First-principles data

Formula; Space group; Case; Method; Remark; Result
reaction of HF with Ga(OH)F(H2O)–NHGa(OH)2(H2O) (model compound for GaN) that cleaves the Ga–N linkage in aqueous solution; -; 1 M etchant, 3 more waters treated explicitly, bond from the metal to the incoming group forms first; r2SCAN-D4/SMD//B3LYP-D4; "this method missed its lab check; the change with temperature is unreliable; the metal has fewer neighbors than in many solids, so may react far more easily than its film; the metal may hold too few waters; ωB97M-V's barriers on metals are below measured ones; forms with a further bridge, which can be much lower, were left out"; log10 of the per-bond transition state theory rate in s⁻¹ at 80 °C in 1 M etchant 3.1
H3O⁺-assisted hydrolysis of Zr(OH)3–OZr(OH)3 (a cluster mimicking ZrO2) at the Zr–O bond in water; -; explicit solvation by 4 extra waters, 1 molar etchant, hydrolytic mechanism; ωB97M-V/C-PCM//B3LYP-D4; "this method missed its lab check; the metal has fewer neighbors than in many solids, so may react far more easily than its film; the metal may hold too few waters; ωB97M-V's barriers on metals are below measured ones; forms with a further bridge, which can be much lower, were left out"; "Δ‡G at 25 °C (greatest increase from the reactants or any preceding local minimum) 64.8 kJ/mol; log10 of the per-bond transition state theory rate in s⁻¹ at 25 °C in 1 M etchant 1.4"
zb-GaN:Mg,W with Mg on 37.5% and W on 12.5% of cation sites; -; no applied stress, one SQS realization with cell contents Ga24Mg18W6N48; HSE06 on r2SCAN+rVV10 geometries; this method missed its lab check; computed VBM–CBM gap (counting any defect levels) 1.68 eV
wurtzite GaN; P6_3mc, No. 186; defect pair of Al on the Ga site and Zn on the Ga site (Al(Ga)–Zn(Ga)), charge 0, spin 1/2, about C1 symmetry, nucleus: Ga with 4 N at 1.95 Å, 5.04 Å from the atom with the most spin; r2SCAN on HSE06 geometries; the sign means little, as η is near 1; nuclear quadrupole coupling constant (NQCC) of gallium-69 1.53 MHz
VSi2; P6_222, No. 180; defect pair of a H interstitial defect and a vanadium vacancy (H(i)–Vac(V)); r2SCAN; -; "Ω_rel (supercell size: 243 sites) 0.1 Å³; shortest defect–V distance 1.72 Å; separation between the H defect and the vacancy center 1.55 Å; Bader net charge of the hydrogen atom forming the defect -0.56 e"
aqueous NbO(OH)2-ONbO(OH)2 + HF2⁻ reaction (Nb–O cleavage, Nb2O5 cluster model); -; 1 M etchant, 3 more waters treated explicitly, bond from the metal to the incoming group forms first; ωB97M-V/SMD//B3LYP-D4; "this method missed its lab check; in ωB97M-V/SMD it lies below a neighboring minimum, so is no barrier from that side; includes the metal's uptake of water; the metal may hold too few waters; forms with a further bridge, which can be much lower, were left out"; ΔG at 25 °C from the separated reactants to the first transition state (Nb–F bond formation with hydrogen transfer) -29.5 kJ/mol
wurtzite GaN co-doped with Sr (25% of cation sites) and Si (25% of cation sites); -; unstressed, one Ga24Sr12Si12N48 SQS, +P to −P along the lowest unconstrained path located, 48 f.u. switched; r2SCAN+rVV10; "not checked against measurements; the saddle is unconfirmed"; ferroelectric switching barrier 24.4 meV per formula unit
aqueous conversion of [Ce(C5H8NO2)(H2O)7]²⁺ (tricapped trigonal prismatic, doublet, ligand bound by 1 amine N and 1 carboxyl O) to [Ce(C5H8NO2)(H2O)7]²⁺ (square antiprismatic, doublet, ligand bound by 1 carboxyl O); -; ligand, in any protonation state: L-prolinate; r2SCAN-D4/SMD//B3LYP-D4 with no outer waters; "not checked against measurements; Ce's f orbital was held fixed, which can move it by several kJ/mol"; standard Gibbs free energy change at 25 °C -0.3 kJ/mol
one Ti adatom on the Au(111) surface biaxially compressed by 3%; -; -; RPBE; "the same calculation in r2SCAN+rVV10 missed its lab check on metal adatoms; a lower site may have been missed; the adatom is metastable, as it's lower once it enters or rearranges the surface"; adatom adsorption energy, E_ads = E(slab+atom) − E(slab) − E(atom) -3.459 eV
aqueous Si(OH)F2-GeH3 + HF2⁻ reaction (Si–Ge cleavage, SiGe cluster model); -; 1 M etchant, 3 more waters treated explicitly, associative channel; ωB97M-V/SMD//B3LYP-D4; this method missed its lab check; "ΔE‡_el (separated reactants → TS1, Si-F bond formation) -47.4 kJ/mol; Eel(INT1, adduct) − Eel(separated reactants) -73.0 kJ/mol; electronic energy of the second transition state relative to the separated reactants (Si-F forms and 4 H transfers) -31.2 kJ/mol; INT2 (adduct) electronic energy relative to infinitely separated reactants -89.4 kJ/mol; ΔE(TS3, Si–Ge cleavage) relative to isolated reactants -44.6 kJ/mol; relative electronic energy of intermediate 3 (bond cleaved, new group bound to the central atom) vs. separated reactants -50.7 kJ/mol"
CO2 on Si-terminated tetragonal MoSi2(112) with 12.1 preadsorbed O atoms per nm²; -; 1.24 nm² of surface per periodic cell; RPBE//rev-vdW-DF2; "the same calculation in rev-vdW-DF2 missed its lab check on clean surfaces; the surface itself rearranges; the layer rearranges into a higher form than its reference, and a lower one may exist; the layer has a lower arrangement that the search missed; may include a further rebuilding of the surface"; "adsorption energy (negative values indicate binding) 0.45 eV; shift in adsorption energy vs. the clean surface (positive if weaker) 0.56 eV"
clean Ge(100)-p(2×2) (buckled dimers) + 0.8 HCl/nm²; -; recoil ejection of GeCl from the surface, GeCl group with 3 Ge–Ge bonds to the solid and its Ge at 2.04 Å below the outermost atom, launched as a whole along the outward normal, 1.28 nm² surface cell, T = 0 K; r2SCAN; Bader's method divides the host's own bonds unreliably; "q(Ge) of the kicked atom (Bader partitioning, before recoil) 0.45 e; pre-recoil average Bader net charge of the germanium atoms bonded to it 0.05 e"
amorphous Ga-Zn oxide (Ga:Zn = 1:1); -; "O atom (bonded to 3 Ga and 1 Zn; 2.87 Å from the defect) at an O vacancy (charge 0; the missing O was bonded to 1 Ga and 2 Zn; nearest metals Ga at 1.5 Å, Zn at 1.6 Å, Zn at 1.7 Å, Zn at 3.5 Å and Zn at 3.6 Å)"; r2SCAN; "not checked against measurements; a learned potential made the glass; with the core hole its sign may differ"; "O 1s binding energy shift without final-state effects, relative to the O average in the defect-free film -0.19 eV; ΔEB(O 1s, initial state) with respect to the same site in the defect-free cell -0.04 eV"
4H-SiC; P6_3mc, No. 186; Ca on the Si site (Ca(Si)), polytype 4H, quasicubic (k) Si lattice site, defect charge +1, total spin 3/2, point group ≈ Cs; r2SCAN on HSE06 geometries; "a state with opposed spins is lower; the ground state is unsure"; "summed spin population Σρ(C) 2.71 electrons; summed spin population Σρ(Ca) 0.23 electrons; summed spin population Σρ(Si) 0.06 electrons"
hydroxylated monoclinic ZrO2(-111), with 4.5 bridging OH per nm²; -; "surface Zr atom (bonded to 6 O; 1.3 Å below the adsorbate-free surface's top heavy atom) beside intact adsorbed AlMe2Cl, coverage 0.75 per nm²"; PBEsol ΔSCF on r2SCAN+rVV10 geometries; "its lab check passed, but had no case like this; partly dissociated, with a bond stretched by over 18%; its calibration, in a metal, may not carry over; a bond of the surface opens; less sure for a transition metal in a compound"; Zr 3d5/2 binding energy (referenced to the vacuum level of the adsorbate-free surface, calibrated to one measured line) 186.18 eV
In-Ga-O in the amorphous phase (In:Ga at. ratio 1:2); -; "13 O atoms (those within 4 Å of the defect) at interstitial H (charge -1; as H on metal; nearest metals In at 1.8 Å, In at 2.0 Å, Ga at 2.7 Å, Ga at 2.9 Å and Ga at 3.0 Å)"; r2SCAN; "not checked against measurements; a learned potential made the glass; usually not the lowest form at this charge; without the cell's charged background, about 0.2 eV higher per unit of positive charge"; mean O 1s ΔBE (initial state, same atoms, defective minus defect-free) -0.23 eV
O-deficient site (V_O) with 2 F added, close to the a-ZrO2/a-SiO2 interface; -; 0.3 Å deep in a-ZrO2, measured from interface 1; HSE06; "one site in one model; not checked against measurements"; "E_bind(2 F) referenced to free atoms, positive for binding, q = 0 for both initial and final states 10.80 eV; Eb relative to 2 free F atoms (positive if bound), EF at the CBM of a-ZrO2 10.80 eV"
β-Si3N4(0001) functionalized with NH2 at 6.0/nm² and NH at 6.0/nm²; -; band of the Si-C stretch of CH2 bonded to C and Si (2 modes per cell) at the reacting site after the step N-H* + Si(nPr)Cl3 → N-Si(nPr)Cl2* + HCl, cell covering 1.5 square nanometres; r2SCAN+rVV10; "such values missed their lab check in r2SCAN+rVV10; the product may have lower forms"; "lowest harmonic frequency in the band 737 cm^-1; highest harmonic normal-mode frequency within the band 767 cm^-1"
C dangling bond (backed by three C) near the SiO2/diamond(111) interface; -; 0.7 Å into the diamond from interface 1, total charge 0, reaction: C• + H2 → C-H + H; r2SCAN+rVV10 + transition-state theory with a kT/h prefactor; "one path at one site in one model; not checked against measurements"; "log₁₀ of the forward reaction rate (s⁻¹) including zero-point energy at 125 °C 6.8; log₁₀ of the forward reaction rate (s⁻¹) including zero-point energy at 400 °C 9.5"
hydroxylated monoclinic HfO2(-111), with 2.3 terminal OH and 2.3 bridging OH per nm²; -; C atom (bonded to 2 H and 2 F) of intact adsorbed CH2F2, coverage 0.76 per nm²; HSE06 ΔSCF on r2SCAN+rVV10 geometries; "its lab check passed, but had no case like this; less sure, as electrons probably drifted into a level that the hole pulls down"; C 1s binding energy (referenced to the vacuum level of the adsorbate-free surface, calibrated to one measured line) 295.35 eV
AuAl; P2_1/m, No. 11; defect pair of an O interstitial defect and an Al vacancy (O(i)–V(Al)), Al vacancy at Wyckoff 2e, nearest Au neighbor at 2.59 Å, β = 92°; PBEsol; "not checked against measurements; a lower pair with a displaced host atom isn't counted; only metastable, as the same atoms are lower as a pair"; "relative formation energy of O (most stable site = 0) under extreme Au-rich conditions, at which a native defect forms at no energy cost 1.34 eV; relative formation energy of O (most stable site = 0) under extreme Al-rich conditions, at which a native defect forms at no energy cost 3.25 eV; defect formation energy relative to the lowest-energy O site, with chemical potentials halfway between their extremes 2.30 eV"
Aurivillius-phase SrBi2Ta2O9; Cmc2_1, No. 36; Ir on the Ta site (Ir(Ta)); r2SCAN; -; "Ir–O nearest-neighbour bond length for charge 0 1.86 Å; Ir displacement from the ideal lattice site, charge state 0 0.09 Å; Ir–O nearest-neighbour bond length for charge -1 1.95 Å; Ir displacement from the ideal lattice site, charge state -1 0.09 Å; Ir–O nearest-neighbour bond length for charge -2 2.01 Å; Ir displacement from the ideal lattice site, charge state -2 0.12 Å"
hydroxylated rutile SnO2(110) with 4.7 terminal and 4.7 bridging OH per nm²; -; "Al atom (in C2H6Al; bonded to 2 C, and to 2 O of the surface) of the adsorbed product of the step O-H* + AlMe3 → O-AlMe2* + CH4, θ = 0.78 nm⁻²"; r2SCAN ΔSCF on r2SCAN+rVV10 geometries; "its lab check passed, but had no case like this; its calibration, in a metal, may not carry over; the product may have lower forms"; Al 2p3/2 binding energy (referenced to the vacuum level of the adsorbate-free surface, calibrated to one measured line) 78.22 eV
reaction Cu(cod)* → Cu* + cod* on Al/Cu-terminated θ-CuAl2(101); -; cod: 1,5-cyclooctadiene; harmonic transition-state theory on rev-vdW-DF2; "this method missed its lab check on barriers; the saddle has no imaginary mode on a rigid slab; an earlier saddle may be higher"; "log10 of the forward rate constant in s⁻¹ at 200 °C 11.3; log10 of the forward rate constant in s⁻¹ at 300 °C 11.5; log10 of the forward rate constant in s⁻¹ at 400 °C 11.7; log10(k_rev/s⁻¹) at 300 °C, per site at unit coverages 11.4"